Crystal & Symmetry & System & Method & Remark & Result \\
\hline
α-Al2O3 & R-3c & (Y_Al + N_O) complex, in its lowest form at each charge & r2SCAN & the supercell may bias an open shell's anisotropy; not checked against measurements & slope of the formation energy with tensile biaxial strain in the (001) plane (charge 0) -484 meV/%; slope of the formation energy with tensile strain under uniaxial stress along [100] (charge 0, minimum over orientations) -175 meV/%; slope of the formation energy with tensile strain under uniaxial stress along [100] (charge 0, maximum over orientations) -166 meV/% \\
monoclinic HfO2 & P2_1/c & (Ta_Hf + Si_Hf) complex, in its lowest form at each charge & DD-r2SCAN & the supercell may bias an open shell's anisotropy; not checked against measurements & slope of the formation energy with tensile biaxial strain in the (001) plane (charge 0) 108 meV/%; slope of the formation energy with tensile strain under uniaxial stress along [100] (charge 0) -27 meV/% \\